Computed values

Calculations on Sr substituting for La in LaYAl2O6 (space group Imm2) (1 in 4) with AM05 (remark: doubtful: it includes the strain energy of another functional's geometry) yield an energy of substitution of 3.79 eV. Calculations on a Zn-on-Al substitution (site 1 of 3) in indium aluminum nitride (InAl3N4) (space group P3m1) (1 in 12) with optB86b-vdW (remark: doubtful: it includes the strain energy of another functional's geometry) yield an energy of substitution of 4.24 eV.